Simulation summary

compound; symmetry; theory; mean electron effective mass [m_e]
RuRhF6; P312; r²SCAN; 33.00